Calculated properties

| formula | space group | case | method | result |
|---|---|---|---|---|
| ZrAuCu | P-6m2 | - | HSE06 hybrid DFT | density of states within about 0.4 eV of the Fermi level 0.510 states/eV per atom |
| SrMgRh₄ | F-43m | - | DFT (PBEsol) | density of states within about 0.4 eV of the Fermi level 1.146 states/eV per atom; shear modulus (Hill average) 38.96 GPa; Young's modulus (Hill average) 107.2 GPa; elastic constant C11 176.5 GPa; elastic constant C12 127.2 GPa; elastic constant C44 52.90 GPa |
| Mo₆PtAl | P-4m2 | neutral O interstitial, 32-atom cell | optB88-vdW | density of states within about 0.4 eV of the Fermi level 0.672 states/eV per atom |
| PtNi₂CuAl₄ | Pmmm | - | DFT (PBEsol) | density of states within about 0.4 eV of the Fermi level 0.324 states/eV per atom |
| Mg3La3AuIn2 | P31m | - | HSE06 hybrid DFT | density of states within about 0.4 eV of the Fermi level 0.689 states/eV per atom |
| TiNbAl₂ | P4/mmm | - | DFT (PBEsol) | density of states within about 0.4 eV of the Fermi level 0.617 states/eV per atom |
| Hf2Ta3Nb3C8 | C2/m | N substituting for C (next to 1 Hf, 2 Nb and 3 Ta), 12.5% N | GAM | density of states within about 0.4 eV of the Fermi level 0.300 states/eV per atom |
| MgZrAu₆ | C2/m | Ti replacing Zr, 1 in 4 | r2SCAN+SOC | density of states within about 0.4 eV of the Fermi level 0.372 states/eV per atom |
| Sr₃MgIn₂ | P2/m | - | HSE06 hybrid DFT | density of states within about 0.4 eV of the Fermi level 0.576 states/eV per atom |
| In3N2As | Cm | neutral As vacancy (site 1 of 2), 36-atom cell | DFT (PBEsol) | density of states within about 0.4 eV of the Fermi level 0.139 states/eV per atom |
| La2Rh3NiAs4 | P-4m2 | Ge substituting for As (site 3 of 3), 25% Ge | HSE06 hybrid DFT | density of states within about 0.4 eV of the Fermi level 0.450 states/eV per atom |
| Ta2Si | I4/mcm | - | r2SCAN-L | density of states within about 0.4 eV of the Fermi level 0.579 states/eV per atom |